Calculated properties

## Ru (space group P63/mmc), Nb on Ru's site at the top of the slip by 1/3[-12-10] on (10-10)
PBEsol on r2SCAN geometries results
remark: not checked against measurements; the reference site may not be converged
segregation energy (on the site nearest the fault plane, negative if bound): -0.590 eV